the second transition state in the aqueous cleavage of the Ge-Ge bond of Ge(OH)2-Ge on an edge of a ten-atom cage cut from germanium and capped with H, as on a (100) face (a cluster model of germanium) by OH⁻ (3 further explicit waters, etchant at 1 mol/L, associative path; at this point: Ge-Ge breaks) was studied in B3LYP-D4/C-PCM, where its length of the Ge–Ge bond to the leaving group equals 3.154 Å and its imaginary-mode frequency νi (magnitude) equals 62 1/cm. the first intermediate in the aqueous cleavage of the Ge-Ge bond of Ge(OH)F2-GeH3 (a cluster model of germanium) by OH⁻ (3 further explicit waters, etchant at 1 mol/L, associative path; at this point: adduct) was studied in B3LYP-D4/C-PCM, where its length of the Ge–Ge bond to the leaving group equals 2.433 Å.